First-principles data

With r2SCAN+rVV10, we obtain for BaSn2O2(OH)2 (space group P21/m, monoclinic) a modulus of rigidity (G) of 13 GPa and a tensile modulus of 35 GPa.